Computed values

F₃InO₃Tl₂W (R3) was studied in r2SCAN meta-GGA (remark: doubtful: the cell and its end members may not have kept one structure), where its energy of mixing from Tl3WO3F3 and In3WO3F3 in the R3 structure equals -1.264 meV/atom.